monoclinic K3Pu(BO3)2 (C2/m) by r2SCAN -> Pu local moment 4.44 μ_B
Cu3S2 (P-421m) by r2SCAN -> S local moment 0.10 μ_B
monoclinic TlPb2NpBr8 (P2/m) by r2SCAN+U -> Np local moment 3.78 μ_B
rhombohedral K3Ac3PaS8 (R-3m) by r2SCAN+rVV10 -> Pa local moment 0.92 μ_B
tetragonal Li6CrCl8 (I4/mmm) by r2SCAN+U -> Cr local moment 3.47 μ_B
cubic Sc6Zn2CN (Fm-3m) by r2SCAN -> Sc local moment 0.06 μ_B, Zn local moment 0.07 μ_B
tetragonal Sr8ZnBi5 (I-4) by r2SCAN+rVV10 -> Zn local moment 0.24 μ_B
monoclinic EuAlTaO5 (C2/c) by r2SCAN -> Eu local moment 6.65 μ_B, Ta local moment 0.04 μ_B
MnAu3 (Pmmn) by r2SCAN -> Mn local moment 4.31 μ_B
cubic K6VBr8 (Fm-3m) by r2SCAN+U+rVV10 -> V local moment 2.64 μ_B
Cu2CrCl6 (P-1) by r2SCAN+U+rVV10 -> Cu local moment -0.34 μ_B, Cr local moment 2.75 μ_B
Na2NiCoF6 (P21/c) by r2SCAN+U -> Ni local moment -1.74 μ_B, Co local moment 2.63 μ_B